In₃Al₂P₃As₂ in Imm2, neutral v_Al (next to 2 As and 2 P), 30-atom simulation cell, with respect to the elemental phases
functional: PET-OMAD-S (machine-learned potential)
defect formation energy: 4.11 eV

Al₂BP₃ in Imm2, (100) surface, 7.2 Å thick film
functional: mTASK
electron affinity: 4.07 eV

La₆CoZn₂ in P-62m, Ga_Zn, sublattice concentration 1/6
functional: DFT (r2SCAN)
lattice constant a: 8.780 Å
lattice constant c: 3.821 Å
mean distance from the doped site to its 11 nearest neighbours: 3.402 Å
change in volume per atom: 0.026 %

4Hb-TaSe2 in P63/mmc, Au substituting for Ta (site 1 of 2), 25% Au
functional: r²SCAN+D3(BJ)
lattice constant a: 3.506 Å
lattice constant c: 25.13 Å
mean distance from the doped site to its 6 nearest neighbours: 2.560 Å
change in volume per atom: 1.927 %

CuCr5Se8 in I-4m2, Zn substituting for Cr (4-fold site), 1 in 10
functional: DFT (LDA)
density of states within about 0.4 eV of the Fermi level: 0.332 states/eV per atom
spin polarisation near the Fermi level: 70.85 %
net spin moment of the cell: 25.97 μB
largest spin moment on one atom: 3.180 μB

Sn₄GeS₄Se₆ in Cm, free-standing 2D crystal, 2 ML
functional: HISS
ionization potential: 6.87 eV

Ta2MoSi2C5 in P3m1
functional: HISS
density of states within about 0.4 eV of the Fermi level: 0.323 states/eV per atom

FeRh5Ga4 in P4/mmm
functional: PET-OMat-S (machine-learned potential)
elastic constant C44: 76.98 GPa
Poisson's ratio (Hill average): 0.338
longitudinal speed of sound in a polycrystal: 5.097 km/s
transverse speed of sound in a polycrystal: 2.522 km/s
elastic Debye temperature: 350.5 K

Cs3NaAu2As2 in Pm
functional: SevenNet-l3i5 (machine-learned potential)
bulk modulus: 13 GPa

ZrWO₄ in I4₁/amd, (110) surface, 5.2 Å thick film
functional: DFT-PBEsol
density of states within about 0.2 eV of the Fermi level: 0.252 states/eV per atom

Mn₂Pd₆Sn in P-1, Mo_Mn, sublattice concentration 1/8
functional: DFT-PBEsol
density of states within about 0.4 eV of the Fermi level: 0.592 states/eV per atom
spin polarisation near the Fermi level: 0.86 %
net spin moment of the cell: 3.521 μB
largest spin moment on one atom: 3.803 μB

Pb₃SnS₄ in P2₁/m, neutral v_Pb (site 3 of 3), 32-atom simulation cell, with respect to the elemental phases
functional: PET-OMat-S (machine-learned potential)
defect formation energy: 1.35 eV

delta-Pd₂Al₃, Fe_Al (11-fold site), sublattice concentration 1/18
functional: r²SCAN+rVV10
substitution energy: 1.99 eV

pyrite-type GeN₂ in Pa-3, Mg_Ge, 12.5% Mg doping
functional: DFT (r2SCAN)
lattice constant a: 4.717 Å
mean distance from the doped site to its 6 nearest neighbours: 2.106 Å
change in volume per atom: 2.161 %

ZrCrGe in P-62m, (10-10) surface, 5.8 Å thick film
functional: DFT-PBEsol
work function: 3.75 eV

Au₅BiS₄ in P-1, As_S (2-fold site), sublattice concentration 1/12
functional: DFT-PBEsol
theoretical gap between filled and empty levels: 0.000 eV

CoPt3 in I4/mmm, (100) surface, 3.8 Å film
functional: DFT (r2SCAN)
work function: 5.31 eV

NbGeTe₄, free-standing 2D crystal
functional: DFT (r2SCAN)
work function: 4.54 eV

Au₂Sb in P6₃/mmc, (0001) surface, 12.8 Å thick film
functional: DFT (LDA)
remark: doubtful: it includes the strain energy of another functional's geometry
surface energy: 1.62 J/m²

BaPt3 in R-3m, (11-20) surface, 4.5 Å film
functional: r²SCAN+SOC
ionization potential: 4.52 eV

La₂NiCuO₆ in R-3
functional: PET-OMat-S (machine-learned potential)
volume: 11.9 Å³ per atom

Sc₃HfSn₂C₂ in P3m1, (11-20) surface, 8.3 Å thick film
functional: optB88-vdW
remark: doubtful: it includes the strain energy of another functional's geometry
surface energy: 1.91 J/m²

Nb₂Te in P4/nmm
functional: rVV10
energy of formation: -0.23 eV per atom

Ta₂NbWSi₈ in P2/m, neutral Nb_Ta (site 2 of 2), 24-atom simulation cell, with respect to the elemental phases
functional: rMS-RPBEl
remark: doubtful: it includes the strain energy of another functional's geometry
defect formation energy: -0.19 eV

SrTiN₂, thin film exposing the (100) face, ≈10 Å thick, Ti → Hf substitution at the outermost Ti sites
functional: DFT-PBEsol
mean distance to the nearest neighbour: 2.074 Å
height between the outermost atoms: 8.014 Å
distance from a replaced site to the nearest atom of the rest of the film: 1.946 Å

HfZr₂S₄Se₂ in P-3m1
functional: HSE06+D3(BJ)
theoretical widest gap near the Fermi level: 1.270 eV
theoretical gap between filled and empty levels: 1.270 eV

LiTl2TiCl6 in P-3m1
functional: DFT-PBEsol
elastic constant C13: 0.77 GPa
elastic constant C33: 28.97 GPa
elastic constant C44: 0.68 GPa
largest spin moment on one atom: 0.809 μB
Poisson's ratio (Hill average): 0.344

ZrRuFeSn in F-43m, (110) surface, 8.9 Å film
functional: DFT (r2SCAN)
theoretical band gap: 0.00 eV

Y4SiAs2Se in I-4m2, Sb substituting for As (site 2 of 2), 1 in 8
functional: DFT-PBEsol
density of states within about 0.4 eV of the Fermi level: 0.199 states/eV per atom

WCo₅ in P-62m, (10-10) surface, 7.5 Å thick film
functional: MACE-MPA-0 (machine-learned potential)
surface energy: 2.92 J/m²

Y₂PtSi, thin film exposing the (001) face, ~7 Å thick, indexed on the ordered crystal's axes
functional: DFT (r2SCAN)
work function: 2.49 eV

TiTa2Si4Ge2 in P1
functional: DFT (r2SCAN)
mean distance from Si to its 10 nearest neighbours: 2.709 Å